Relaxed structures from a DFT study of these cases:
- a 2-atom Mg cluster on bare monoclinic HfO2(-111)
- a single Mg adatom on bare monoclinic HfO2(-111)
- a 3-atom Mg cluster on bare monoclinic HfO2(-111)
- a 4-atom Mg cluster on bare monoclinic HfO2(-111)
- a 5-atom Mg cluster on bare monoclinic HfO2(-111)
- a 6-atom Mg cluster on bare monoclinic HfO2(-111)

They can include metastable forms and reference structures, such as a clean host or a free molecule. Learned potentials proposed many of the starting structures, and made any amorphous part.

A slab (Hf36Mg4O72), relaxed in PBEsol with the first 36 atoms held:
112
Lattice="11.8704 0 0 -4.9449 11.0328 0 0 0 27.3" pbc="T T F"
O 7.924 3.174 2
O 2.319 6.852 2
O -3.286 10.529 2
O 10.59 0.416 2.448
O 4.985 4.093 2.448
O -0.62 7.771 2.448
O 4.385 0.5 2.553
O -1.22 4.177 2.553
O 5.045 7.855 2.553
O 8.164 0.628 2.949
Hf 9.442 2.306 2.904
O 2.559 4.306 2.949
Hf 3.837 5.984 2.904
O -3.046 7.983 2.949
Hf -1.768 9.662 2.904
O 1.771 1.988 3.136
O 8.036 5.665 3.136
O 2.431 9.343 3.136
Hf 3.79 2.556 3.16
Hf -1.815 6.234 3.16
Hf 4.451 9.911 3.16
Hf 6.25 0.095 3.445
Hf 0.579 0.316 3.425
Hf 0.645 3.772 3.445
Hf 6.844 3.994 3.425
Hf 6.91 7.45 3.445
Hf 1.239 7.671 3.425
O 5.826 2.098 3.943
O 0.221 5.776 3.943
O 6.486 9.454 3.943
O -0.571 2.208 4.154
O 5.695 5.886 4.154
O 0.09 9.564 4.154
O 8.513 3.06 4.492
O 2.908 6.738 4.492
O -2.697 10.416 4.492
O 3.737 2.877 5.13
O -1.878 6.573 5.136
O 4.388 10.249 5.124
O 6.634 0.186 5.497
O 1.029 3.853 5.496
O 7.292 7.506 5.499
O 0.227 0.27 5.723
O 6.507 3.943 5.726
O 0.887 7.621 5.73
Hf 5.485 2.01 6.026
Hf -0.133 5.706 6.024
Hf 6.152 9.376 6.043
O 4.214 0.427 6.227
O -1.393 4.104 6.189
O 4.881 7.777 6.23
Hf -0.288 2.237 6.266
Hf 5.983 5.913 6.268
Hf 0.382 9.607 6.29
Hf 8.54 3.532 6.49
O 4.024 5.353 6.535
Hf 2.921 7.22 6.49
Hf -2.686 10.845 6.501
O 9.644 1.687 6.583
O -1.554 9.018 6.567
Hf 8.382 0.073 6.748
Hf 2.774 3.775 6.72
Hf -2.846 7.462 6.768
O 1.77 1.817 7.043
O 2.414 9.198 7.049
O 8.029 5.511 7.087
O -3.977 9.272 7.232
O 7.227 1.923 7.287
O 1.607 5.598 7.27
O 4.542 2.927 7.623
O -1.094 6.549 7.648
O 5.149 10.259 7.607
O -0.226 2.754 8.284
O 5.966 6.258 8.301
O 0.387 10.064 8.306
O 8.848 3.575 8.626
O 3.207 7.217 8.597
O -2.377 10.908 8.662
O 2.424 3.678 8.797
O -3.184 7.368 8.861
O 3.091 11.031 8.856
Hf 1.49 1.74 9.223
Hf 7.627 2.009 9.337
Hf 7.71 5.44 9.307
Hf 1.996 5.658 9.324
Hf 2.011 9.137 9.361
O 0.161 0.134 9.491
Hf -3.607 9.371 9.489
Hf 4.496 3.274 9.583
Hf -1.127 6.859 9.617
O 6.272 8.763 9.565
Hf 5.079 10.516 9.62
O 6.53 3.811 9.711
O 0.89 7.427 9.66
O 5.715 1.507 9.837
Hf 5.005 7.157 9.789
Hf -1.179 3.419 9.871
O 0.116 5.083 9.906
Hf -0.528 10.901 9.913
O 9.48 1.622 10.234
O 3.303 1.772 10.247
O 3.86 5.273 10.214
O -1.569 8.841 10.196
O -2.341 5.322 10.328
O 3.894 8.976 10.311
O 0.323 2.396 10.81
O 6.605 6.375 10.824
O 1.002 9.997 10.793
Mg 0.311 0.574 11.784
Mg 7.374 7.713 12.067
Mg -2.226 9.475 12.201
Mg -4.336 9.899 14.181

A slab (Hf36Mg4O72), relaxed in rev-vdW-DF2 with the first 36 atoms held:
112
Lattice="11.8704 0 0 -4.9449 11.0328 0 0 0 27.3" pbc="T T F"
O 7.924 3.174 2
O 2.319 6.852 2
O -3.286 10.529 2
O 10.59 0.416 2.448
O 4.985 4.093 2.448
O -0.62 7.771 2.448
O 4.385 0.5 2.553
O -1.22 4.177 2.553
O 5.045 7.855 2.553
O 8.164 0.628 2.949
Hf 9.442 2.306 2.904
O 2.559 4.306 2.949
Hf 3.837 5.984 2.904
O -3.046 7.983 2.949
Hf -1.768 9.662 2.904
O 1.771 1.988 3.136
O 8.036 5.665 3.136
O 2.431 9.343 3.136
Hf 3.79 2.556 3.16
Hf -1.815 6.234 3.16
Hf 4.451 9.911 3.16
Hf 6.25 0.095 3.445
Hf 0.579 0.316 3.425
Hf 0.645 3.772 3.445
Hf 6.844 3.994 3.425
Hf 6.91 7.45 3.445
Hf 1.239 7.671 3.425
O 5.826 2.098 3.943
O 0.221 5.776 3.943
O 6.486 9.454 3.943
O -0.571 2.208 4.154
O 5.695 5.886 4.154
O 0.09 9.564 4.154
O 8.513 3.06 4.492
O 2.908 6.738 4.492
O -2.697 10.416 4.492
O 3.732 2.875 5.145
O 4.384 10.25 5.137
O -1.882 6.574 5.151
O 6.638 0.189 5.511
O 1.035 3.853 5.51
O 7.297 7.506 5.513
O 0.225 0.27 5.743
O 6.503 3.94 5.747
O 0.883 7.619 5.751
Hf 5.485 2.014 6.048
Hf -0.133 5.709 6.045
Hf 6.153 9.379 6.064
O -1.395 4.104 6.208
O 4.212 0.425 6.256
Hf -0.288 2.239 6.29
Hf 5.981 5.913 6.293
O 4.879 7.776 6.252
Hf 0.383 9.606 6.318
Hf 8.537 3.527 6.51
Hf 2.919 7.214 6.511
Hf -2.689 10.838 6.524
O 9.643 1.682 6.602
O 4.021 5.346 6.552
O -1.554 9.011 6.589
Hf 2.772 3.765 6.75
Hf 8.38 0.064 6.775
Hf -2.85 7.452 6.798
O 1.77 1.811 7.079
O 8.03 5.508 7.115
O 2.417 9.195 7.075
O 7.22 1.918 7.327
O 1.598 5.592 7.31
O -3.982 9.267 7.269
O 5.153 10.253 7.646
O 4.546 2.92 7.669
O -1.091 6.541 7.692
O -0.238 2.744 8.328
O 5.954 6.237 8.345
O 0.377 10.04 8.354
O 3.216 7.211 8.631
O 8.847 3.572 8.661
O -2.377 10.899 8.709
O 2.424 3.673 8.842
O -3.188 7.36 8.909
O 3.089 11.021 8.901
Hf 1.482 1.736 9.274
Hf 7.62 2.001 9.39
Hf 7.708 5.433 9.358
Hf 1.994 5.653 9.378
Hf 2.012 9.133 9.419
O 0.158 0.131 9.549
Hf 4.489 3.264 9.645
O 6.268 8.754 9.607
Hf -3.614 9.36 9.556
Hf -1.129 6.853 9.674
O 0.89 7.423 9.719
Hf 5.078 10.511 9.677
O 6.527 3.803 9.782
O 5.706 1.491 9.885
Hf -1.188 3.413 9.933
Hf 5.001 7.146 9.853
O 0.115 5.073 9.965
Hf -0.54 10.884 9.981
O 9.469 1.617 10.309
O 3.288 1.764 10.328
O 3.851 5.269 10.296
O -1.577 8.829 10.272
O -2.349 5.313 10.407
O 3.891 8.964 10.391
O 0.326 2.395 10.879
O 6.613 6.37 10.889
O 1.007 9.987 10.864
Mg 0.297 0.588 11.892
Mg 7.393 7.654 12.198
Mg -2.23 9.479 12.301
Mg -4.37 9.908 14.31

A slab (Hf36Mg5O72), relaxed in r2SCAN+rVV10 with the first 36 atoms held:
113
Lattice="11.8704 0 0 -4.9449 11.0328 0 0 0 27.3" pbc="T T F"
O 7.924 3.174 2
O 2.319 6.852 2
O -3.286 10.529 2
O 10.59 0.416 2.448
O 4.985 4.093 2.448
O -0.62 7.771 2.448
O 4.385 0.5 2.553
O -1.22 4.177 2.553
O 5.045 7.855 2.553
O 8.164 0.628 2.949
Hf 9.442 2.306 2.904
O 2.559 4.306 2.949
Hf 3.837 5.984 2.904
O -3.046 7.983 2.949
Hf -1.768 9.662 2.904
O 1.771 1.988 3.136
O 8.036 5.665 3.136
O 2.431 9.343 3.136
Hf 3.79 2.556 3.16
Hf -1.815 6.234 3.16
Hf 4.451 9.911 3.16
Hf 6.25 0.095 3.445
Hf 0.579 0.316 3.425
Hf 0.645 3.772 3.445
Hf 6.844 3.994 3.425
Hf 6.91 7.45 3.445
Hf 1.239 7.671 3.425
O 5.826 2.098 3.943
O 0.221 5.776 3.943
O 6.486 9.454 3.943
O -0.571 2.208 4.154
O 5.695 5.886 4.154
O 0.09 9.564 4.154
O 8.513 3.06 4.492
O 2.908 6.738 4.492
O -2.697 10.416 4.492
O 3.734 2.889 5.119
O -1.871 6.564 5.129
O 4.398 10.259 5.139
O 6.64 0.169 5.507
O 1.026 3.855 5.498
O 7.298 7.54 5.502
O 0.23 0.269 5.736
O 6.495 3.944 5.734
O 0.89 7.622 5.731
Hf -0.121 5.698 6.026
Hf 6.136 9.396 6.038
Hf 5.5 2.023 6.051
O 4.222 0.42 6.211
O -1.389 4.106 6.234
O 4.881 7.784 6.185
Hf -0.291 2.253 6.301
Hf 5.979 5.92 6.27
Hf 0.375 9.601 6.286
Hf 8.527 3.501 6.504
Hf 2.941 7.214 6.477
Hf -2.668 10.893 6.489
O 9.643 1.671 6.568
O 4.044 5.354 6.579
O -1.583 9.034 6.562
Hf 2.785 3.746 6.724
Hf -2.837 7.447 6.726
Hf 8.37 0.1 6.775
O 8.033 5.503 7.046
O 2.434 9.192 7.04
O 1.754 1.836 7.051
O 7.227 1.924 7.288
O 1.62 5.601 7.26
O -3.989 9.298 7.286
O 4.48 2.858 7.605
O -1.083 6.584 7.625
O 5.177 10.227 7.67
O -0.276 2.675 8.327
O 6.047 6.44 8.281
O 0.385 9.985 8.307
O 3.238 7.248 8.591
O -2.383 10.96 8.648
O 8.829 3.588 8.656
O 2.407 3.675 8.825
O -3.185 7.366 8.805
O 3.078 11.022 8.861
Hf 7.741 5.429 9.249
Hf 1.38 1.769 9.288
Hf 1.981 5.682 9.302
Hf 2.125 9.097 9.259
Hf -3.607 9.351 9.338
Hf 7.598 2.003 9.481
O 6.409 3.819 9.491
Hf 4.397 3.258 9.622
Hf -1.114 6.948 9.582
O 0.908 7.462 9.626
O 0.238 0.09 9.704
Hf 5.13 10.543 9.659
O 5.616 1.426 9.776
O 0.089 5.152 9.844
Hf -1.28 3.551 9.924
Hf 5.068 7.118 9.856
O 6.399 8.759 9.898
Hf -0.577 10.798 9.906
O 9.643 1.523 10.077
O 3.846 5.324 10.18
O -1.734 8.944 10.217
O -2.313 5.458 10.257
O 3.941 8.957 10.305
O 3.195 1.718 10.406
O 0.392 2.628 10.832
O 6.546 6.063 10.829
O 1.078 9.899 10.773
Mg 6.345 4.213 11.693
Mg 6.502 0.144 12.148
Mg 8.857 1.993 12.197
Mg 4.183 1.886 12.319
Mg -0.175 1.872 12.511

A slab (Hf36Mg5O72), relaxed in r2SCAN+rVV10 with the first 36 atoms held:
113
Lattice="11.8704 0 0 -4.9449 11.0328 0 0 0 27.3" pbc="T T F"
O 7.924 3.174 2
O 2.319 6.852 2
O -3.286 10.529 2
O 10.59 0.416 2.448
O 4.985 4.093 2.448
O -0.62 7.771 2.448
O 4.385 0.5 2.553
O -1.22 4.177 2.553
O 5.045 7.855 2.553
O 8.164 0.628 2.949
Hf 9.442 2.306 2.904
O 2.559 4.306 2.949
Hf 3.837 5.984 2.904
O -3.046 7.983 2.949
Hf -1.768 9.662 2.904
O 1.771 1.988 3.136
O 8.036 5.665 3.136
O 2.431 9.343 3.136
Hf 3.79 2.556 3.16
Hf -1.815 6.234 3.16
Hf 4.451 9.911 3.16
Hf 6.25 0.095 3.445
Hf 0.579 0.316 3.425
Hf 0.645 3.772 3.445
Hf 6.844 3.994 3.425
Hf 6.91 7.45 3.445
Hf 1.239 7.671 3.425
O 5.826 2.098 3.943
O 0.221 5.776 3.943
O 6.486 9.454 3.943
O -0.571 2.208 4.154
O 5.695 5.886 4.154
O 0.09 9.564 4.154
O 8.513 3.06 4.492
O 2.908 6.738 4.492
O -2.697 10.416 4.492
O 3.733 2.892 5.118
O -1.87 6.566 5.128
O 4.398 10.262 5.138
O 6.641 0.169 5.505
O 1.027 3.855 5.497
O 7.301 7.539 5.5
O 0.228 0.27 5.736
O 6.492 3.944 5.733
O 0.889 7.623 5.731
Hf 5.498 2.02 6.049
Hf -0.12 5.696 6.025
Hf 6.136 9.395 6.037
O 4.218 0.42 6.201
O -1.393 4.106 6.224
O 4.879 7.784 6.176
Hf -0.29 2.253 6.3
Hf 5.981 5.919 6.27
Hf 0.377 9.6 6.283
Hf 8.525 3.504 6.503
Hf 2.941 7.217 6.478
Hf -2.669 10.895 6.49
O 9.646 1.67 6.571
O 4.05 5.353 6.587
O -1.578 9.033 6.571
Hf 2.785 3.749 6.723
Hf -2.837 7.449 6.725
Hf 8.371 0.102 6.774
O 1.757 1.837 7.047
O 8.037 5.502 7.043
O 2.439 9.192 7.039
O 7.227 1.924 7.285
O 1.62 5.603 7.26
O -3.99 9.298 7.288
O 4.481 2.857 7.603
O -1.077 6.587 7.623
O 5.178 10.225 7.668
O -0.274 2.682 8.327
O 6.048 6.446 8.281
O 0.39 9.996 8.302
O 3.247 7.248 8.589
O -2.375 10.957 8.644
O 8.835 3.583 8.655
O 2.407 3.678 8.822
O -3.185 7.366 8.804
O 3.08 11.028 8.86
Hf 7.746 5.427 9.249
Hf 1.385 1.769 9.285
Hf 1.987 5.684 9.301
Hf 2.133 9.098 9.258
Hf -3.603 9.35 9.338
Hf 7.598 2.007 9.475
O 6.407 3.822 9.476
Hf 4.399 3.259 9.62
Hf -1.112 6.947 9.579
O 0.908 7.47 9.607
O 0.236 0.093 9.678
Hf 5.134 10.547 9.656
O 5.62 1.427 9.767
Hf -1.271 3.555 9.925
O 0.099 5.158 9.857
Hf 5.076 7.12 9.857
O 6.406 8.764 9.915
Hf -0.569 10.799 9.895
O 9.646 1.524 10.081
O 3.85 5.326 10.175
O -1.725 8.943 10.205
O -2.309 5.455 10.254
O 3.944 8.961 10.305
O 3.197 1.721 10.404
O 0.403 2.631 10.828
O 6.553 6.059 10.825
O 1.084 9.905 10.77
Mg 6.357 4.205 11.69
Mg 6.506 0.145 12.159
Mg 8.878 1.986 12.193
Mg 4.147 1.892 12.328
Mg -0.13 1.926 12.541

A slab (Hf36Mg5O72), relaxed in r2SCAN+rVV10 with the first 36 atoms held:
113
Lattice="11.8704 0 0 -4.9449 11.0328 0 0 0 27.3" pbc="T T F"
O 7.924 3.174 2
O 2.319 6.852 2
O -3.286 10.529 2
O 10.59 0.416 2.448
O 4.985 4.093 2.448
O -0.62 7.771 2.448
O 4.385 0.5 2.553
O -1.22 4.177 2.553
O 5.045 7.855 2.553
O 8.164 0.628 2.949
Hf 9.442 2.306 2.904
O 2.559 4.306 2.949
Hf 3.837 5.984 2.904
O -3.046 7.983 2.949
Hf -1.768 9.662 2.904
O 1.771 1.988 3.136
O 8.036 5.665 3.136
O 2.431 9.343 3.136
Hf 3.79 2.556 3.16
Hf -1.815 6.234 3.16
Hf 4.451 9.911 3.16
Hf 6.25 0.095 3.445
Hf 0.579 0.316 3.425
Hf 0.645 3.772 3.445
Hf 6.844 3.994 3.425
Hf 6.91 7.45 3.445
Hf 1.239 7.671 3.425
O 5.826 2.098 3.943
O 0.221 5.776 3.943
O 6.486 9.454 3.943
O -0.571 2.208 4.154
O 5.695 5.886 4.154
O 0.09 9.564 4.154
O 8.513 3.06 4.492
O 2.908 6.738 4.492
O -2.697 10.416 4.492
O 3.733 2.891 5.129
O -1.866 6.561 5.128
O 4.39 10.263 5.137
O 6.639 0.163 5.506
O 1.036 3.856 5.5
O 7.295 7.533 5.498
O 0.23 0.272 5.739
O 6.494 3.945 5.729
O 0.891 7.617 5.733
Hf -0.116 5.689 6.032
Hf 6.126 9.397 6.041
Hf 5.499 2.025 6.059
O 4.222 0.424 6.221
O -1.395 4.109 6.218
O 4.873 7.785 6.186
Hf -0.281 2.257 6.294
Hf 5.975 5.917 6.261
Hf 0.376 9.598 6.27
Hf 8.525 3.497 6.498
Hf 2.936 7.205 6.478
O -1.578 9.026 6.542
Hf -2.672 10.889 6.487
O 9.656 1.676 6.575
O 4.038 5.357 6.564
Hf -2.834 7.45 6.715
Hf 8.377 0.108 6.782
Hf 2.794 3.744 6.752
O 8.035 5.504 7.037
O 1.773 1.832 7.056
O 2.424 9.189 7.054
O 7.237 1.923 7.272
O 1.621 5.588 7.285
O -3.997 9.284 7.276
O 4.513 2.899 7.635
O -1.077 6.58 7.633
O 5.163 10.227 7.664
O -0.226 2.751 8.294
O 6.025 6.407 8.276
O 0.358 9.972 8.301
O 3.237 7.24 8.593
O -2.393 10.902 8.609
O 8.808 3.603 8.662
O -3.184 7.364 8.797
O 2.438 3.669 8.869
O 3.058 11.017 8.876
Hf 7.74 5.441 9.215
Hf 2.111 9.083 9.245
Hf 1.393 1.756 9.288
Hf 2.005 5.67 9.335
Hf -3.615 9.341 9.331
Hf 7.638 1.999 9.508
O 6.441 3.821 9.612
Hf -1.115 6.945 9.592
O 0.907 7.465 9.638
O 0.24 0.085 9.709
O 5.636 1.412 9.685
Hf 4.418 3.16 9.685
Hf 5.109 10.542 9.68
Hf 5.055 7.128 9.847
O 6.363 8.767 9.843
O 9.71 1.549 9.932
Hf -1.247 3.558 9.888
O 0.108 5.161 9.879
Hf -0.568 10.815 9.858
O 3.863 5.332 10.239
O -1.739 8.944 10.225
O 3.209 1.61 10.311
O -2.323 5.447 10.255
O 3.892 8.953 10.33
O 0.344 2.57 10.816
O 6.589 6.163 10.805
O 1.046 9.928 10.785
Mg 6.377 4.435 11.721
Mg -0.627 1.426 12.08
Mg 1.989 10.946 12.127
Mg 8.533 2.324 12.533
Mg 5.314 2.135 13.039

A slab (Hf36Mg5O72), relaxed in r2SCAN+rVV10 with the first 36 atoms held:
113
Lattice="11.8704 0 0 -4.9449 11.0328 0 0 0 27.3" pbc="T T F"
O 7.924 3.174 2
O 2.319 6.852 2
O -3.286 10.529 2
O 10.59 0.416 2.448
O 4.985 4.093 2.448
O -0.62 7.771 2.448
O 4.385 0.5 2.553
O -1.22 4.177 2.553
O 5.045 7.855 2.553
O 8.164 0.628 2.949
Hf 9.442 2.306 2.904
O 2.559 4.306 2.949
Hf 3.837 5.984 2.904
O -3.046 7.983 2.949
Hf -1.768 9.662 2.904
O 1.771 1.988 3.136
O 8.036 5.665 3.136
O 2.431 9.343 3.136
Hf 3.79 2.556 3.16
Hf -1.815 6.234 3.16
Hf 4.451 9.911 3.16
Hf 6.25 0.095 3.445
Hf 0.579 0.316 3.425
Hf 0.645 3.772 3.445
Hf 6.844 3.994 3.425
Hf 6.91 7.45 3.445
Hf 1.239 7.671 3.425
O 5.826 2.098 3.943
O 0.221 5.776 3.943
O 6.486 9.454 3.943
O -0.571 2.208 4.154
O 5.695 5.886 4.154
O 0.09 9.564 4.154
O 8.513 3.06 4.492
O 2.908 6.738 4.492
O -2.697 10.416 4.492
O 3.733 2.891 5.129
O -1.866 6.562 5.128
O 4.391 10.265 5.137
O 6.639 0.164 5.506
O 1.036 3.857 5.5
O 7.296 7.533 5.497
O 0.23 0.272 5.739
O 6.494 3.945 5.729
O 0.891 7.617 5.733
Hf -0.116 5.689 6.032
Hf 6.127 9.397 6.041
Hf 5.499 2.025 6.06
O 4.221 0.424 6.22
O -1.395 4.109 6.217
O 4.873 7.785 6.184
Hf -0.281 2.258 6.294
Hf 5.975 5.918 6.262
Hf 0.375 9.599 6.271
Hf 8.526 3.498 6.498
Hf 2.936 7.205 6.477
O -1.578 9.026 6.544
Hf -2.672 10.889 6.487
O 9.656 1.676 6.578
O 4.039 5.357 6.568
Hf -2.834 7.449 6.715
Hf 8.377 0.108 6.781
Hf 2.794 3.744 6.752
O 8.035 5.504 7.037
O 1.772 1.832 7.057
O 2.424 9.189 7.053
O 7.237 1.923 7.273
O 1.621 5.589 7.285
O -3.997 9.284 7.276
O 4.512 2.897 7.635
O -1.077 6.581 7.633
O 5.163 10.227 7.663
O -0.224 2.755 8.294
O 6.026 6.411 8.275
O 0.359 9.976 8.302
O 3.239 7.241 8.592
O -2.389 10.903 8.61
O 8.809 3.604 8.662
O -3.184 7.365 8.797
O 2.436 3.67 8.868
O 3.06 11.018 8.876
Hf 7.74 5.443 9.217
Hf 2.113 9.084 9.243
Hf 1.391 1.756 9.289
Hf 2.005 5.671 9.334
Hf -3.614 9.342 9.331
Hf 7.638 2 9.507
O 6.439 3.823 9.611
Hf -1.114 6.945 9.591
O 0.907 7.465 9.633
O 0.24 0.086 9.7
O 5.636 1.413 9.696
Hf 4.414 3.163 9.685
Hf 5.111 10.545 9.678
Hf 5.056 7.131 9.846
O 6.365 8.769 9.849
O 9.708 1.552 9.936
Hf -1.248 3.56 9.888
O 0.109 5.162 9.882
Hf -0.568 10.815 9.861
O 3.865 5.332 10.237
O -1.738 8.943 10.225
O 3.208 1.614 10.311
O -2.322 5.448 10.256
O 3.894 8.955 10.33
O 0.342 2.569 10.818
O 6.588 6.163 10.805
O 1.049 9.922 10.784
Mg 6.362 4.433 11.714
Mg -0.638 1.444 12.09
Mg 1.991 10.945 12.121
Mg 8.526 2.328 12.527
Mg 5.271 2.112 13.002

A slab (Hf36Mg5O72), relaxed in r2SCAN+rVV10 with the first 36 atoms held:
113
Lattice="11.8704 0 0 -4.9449 11.0328 0 0 0 27.3" pbc="T T F"
O 7.924 3.174 2
O 2.319 6.852 2
O -3.286 10.529 2
O 10.59 0.416 2.448
O 4.985 4.093 2.448
O -0.62 7.771 2.448
O 4.385 0.5 2.553
O -1.22 4.177 2.553
O 5.045 7.855 2.553
O 8.164 0.628 2.949
Hf 9.442 2.306 2.904
O 2.559 4.306 2.949
Hf 3.837 5.984 2.904
O -3.046 7.983 2.949
Hf -1.768 9.662 2.904
O 1.771 1.988 3.136
O 8.036 5.665 3.136
O 2.431 9.343 3.136
Hf 3.79 2.556 3.16
Hf -1.815 6.234 3.16
Hf 4.451 9.911 3.16
Hf 6.25 0.095 3.445
Hf 0.579 0.316 3.425
Hf 0.645 3.772 3.445
Hf 6.844 3.994 3.425
Hf 6.91 7.45 3.445
Hf 1.239 7.671 3.425
O 5.826 2.098 3.943
O 0.221 5.776 3.943
O 6.486 9.454 3.943
O -0.571 2.208 4.154
O 5.695 5.886 4.154
O 0.09 9.564 4.154
O 8.513 3.06 4.492
O 2.908 6.738 4.492
O -2.697 10.416 4.492
O 3.738 2.906 5.125
O -1.872 6.56 5.133
O 4.393 10.256 5.134
O 6.637 0.167 5.503
O 1.037 3.862 5.505
O 7.297 7.538 5.497
O 0.229 0.263 5.747
O 6.489 3.95 5.725
O 0.886 7.614 5.727
Hf -0.121 5.693 6.036
Hf 6.136 9.388 6.032
Hf 5.493 2.032 6.058
O 4.218 0.419 6.198
O -1.388 4.107 6.221
O 4.871 7.783 6.179
Hf -0.277 2.254 6.303
Hf 5.976 5.918 6.267
Hf 0.365 9.597 6.254
Hf 8.528 3.511 6.497
Hf 2.939 7.205 6.473
Hf -2.671 10.886 6.491
O 9.657 1.673 6.568
O 4.043 5.362 6.599
O -1.579 9.021 6.55
Hf -2.838 7.439 6.735
Hf 8.37 0.117 6.761
Hf 2.793 3.739 6.757
O 1.788 1.828 7.044
O 8.016 5.515 7.038
O 2.41 9.185 7.031
O 7.249 1.936 7.256
O 1.626 5.609 7.287
O -4.001 9.27 7.294
O 4.48 2.857 7.626
O -1.089 6.578 7.646
O 5.152 10.206 7.654
O -0.214 2.693 8.304
O 6.022 6.45 8.29
O 0.363 10 8.292
O 8.861 3.64 8.637
O 3.239 7.303 8.625
O -2.38 10.899 8.613
O -3.186 7.35 8.832
O 3.041 11.018 8.837
O 2.437 3.677 8.87
Hf 7.694 5.407 9.235
Hf 2.085 9.092 9.198
Hf 1.42 1.746 9.295
O 6.412 3.816 9.329
Hf 1.975 5.681 9.33
Hf -3.617 9.339 9.345
Hf 7.621 2.033 9.459
Hf -1.133 6.943 9.617
O 0.88 7.481 9.628
Hf 5.133 10.579 9.62
O 0.243 0.074 9.656
O 5.665 1.437 9.727
Hf 4.441 3.188 9.689
O 0.065 5.161 9.834
O 9.709 1.527 9.879
Hf -1.259 3.499 9.906
Hf 5.053 7.114 9.868
O 6.327 8.774 9.902
Hf -0.543 10.835 9.857
O 3.816 5.362 10.238
O -1.731 8.965 10.225
O 3.247 1.606 10.328
O -2.362 5.465 10.389
O 3.79 9.104 10.474
O 0.416 2.595 10.817
O 6.519 6.079 10.808
O 1.067 9.97 10.798
Mg 2.652 10.48 11.821
Mg 6.38 4.436 12.01
Mg 8.696 2.198 12.328
Mg 9.299 5.096 12.468
Mg -0.23 2.236 12.615

A slab (Hf36Mg5O72), relaxed in r2SCAN+rVV10 with the first 36 atoms held:
113
Lattice="11.8704 0 0 -4.9449 11.0328 0 0 0 27.3" pbc="T T F"
O 7.924 3.174 2
O 2.319 6.852 2
O -3.286 10.529 2
O 10.59 0.416 2.448
O 4.985 4.093 2.448
O -0.62 7.771 2.448
O 4.385 0.5 2.553
O -1.22 4.177 2.553
O 5.045 7.855 2.553
O 8.164 0.628 2.949
Hf 9.442 2.306 2.904
O 2.559 4.306 2.949
Hf 3.837 5.984 2.904
O -3.046 7.983 2.949
Hf -1.768 9.662 2.904
O 1.771 1.988 3.136
O 8.036 5.665 3.136
O 2.431 9.343 3.136
Hf 3.79 2.556 3.16
Hf -1.815 6.234 3.16
Hf 4.451 9.911 3.16
Hf 6.25 0.095 3.445
Hf 0.579 0.316 3.425
Hf 0.645 3.772 3.445
Hf 6.844 3.994 3.425
Hf 6.91 7.45 3.445
Hf 1.239 7.671 3.425
O 5.826 2.098 3.943
O 0.221 5.776 3.943
O 6.486 9.454 3.943
O -0.571 2.208 4.154
O 5.695 5.886 4.154
O 0.09 9.564 4.154
O 8.513 3.06 4.492
O 2.908 6.738 4.492
O -2.697 10.416 4.492
O 3.747 2.885 5.124
O -1.873 6.57 5.131
O 4.381 10.25 5.137
O 6.643 0.171 5.511
O 1.03 3.862 5.496
O 7.291 7.532 5.503
O 0.227 0.268 5.737
O 6.493 3.936 5.734
O 0.889 7.621 5.733
Hf 5.513 2.014 6.042
Hf -0.128 5.701 6.029
Hf 6.126 9.4 6.053
O 4.223 0.424 6.221
O -1.392 4.105 6.202
O 4.876 7.776 6.209
Hf -0.29 2.25 6.293
Hf 5.974 5.919 6.258
Hf 0.374 9.604 6.286
Hf 8.54 3.499 6.497
Hf 2.933 7.205 6.485
Hf -2.676 10.869 6.483
O 9.646 1.676 6.562
O 4.033 5.347 6.554
O -1.573 9.024 6.551
Hf 2.774 3.76 6.709
Hf -2.844 7.459 6.738
Hf 8.385 0.091 6.795
O 1.791 1.829 7.014
O 8.021 5.506 7.03
O 2.412 9.177 7.072
O 7.244 1.926 7.304
O 1.608 5.604 7.278
O -3.994 9.293 7.281
O 4.508 2.88 7.618
O -1.094 6.559 7.641
O 5.148 10.235 7.651
O -0.222 2.713 8.289
O 5.989 6.345 8.296
O 0.366 10.011 8.315
O 3.229 7.213 8.607
O -2.386 10.914 8.629
O 8.882 3.635 8.659
O 2.439 3.696 8.8
O -3.183 7.368 8.814
O 3.039 10.995 8.887
Hf 1.448 1.763 9.207
Hf 7.709 5.396 9.189
Hf 2 5.661 9.331
Hf 2.075 9.079 9.264
Hf -3.626 9.36 9.4
Hf 7.654 2.026 9.479
O 6.466 3.805 9.499
O 0.202 0.114 9.626
Hf 4.48 3.243 9.573
Hf -1.12 6.917 9.605
O 0.898 7.445 9.652
Hf 5.074 10.513 9.704
O 6.326 8.767 9.768
O 5.692 1.462 9.861
O 9.684 1.53 9.901
O 0.08 5.136 9.884
Hf 5.078 7.108 9.882
Hf -0.595 10.886 9.876
Hf -1.201 3.486 9.954
O 3.28 1.727 10.234
O 3.881 5.277 10.239
O -1.602 8.9 10.156
O 3.867 8.907 10.341
O -2.411 5.475 10.399
O 0.436 2.491 10.789
O 6.72 6.252 10.809
O 1.014 9.961 10.825
Mg 0.226 0.727 11.801
Mg 7.055 0.035 11.928
Mg 8.358 6.389 11.952
Mg 9.335 1.761 12.12
Mg -2.362 9.161 12.194
